Computed values

* Ag2CuAl (P2/m): LDA (remark: doubtful: it includes the strain energy of another functional's geometry) total energy with respect to the Cm configuration with 100% unlike-atom pairs 14.88 meV/atom